Calculated properties

Within r2SCAN, InAs(100) with a WGe2 overlayer is found to have an interfacial energy γ of 1.15 J m-2. Within r2SCAN+rVV10, I4/mcm TiSb2(101)/P6_3/mmc BN(0001) (remark: this method failed a lab check: work of separation) is found to have a work of separation per unit area of 0.32 J m-2.